Simulation summary

Mg5S4Te in I-4m2, No. 119, under biaxial strain of +2% in the (001) plane, other dimensions fixed
functional: HSE06
calculated Eg (direct): 2.801 eV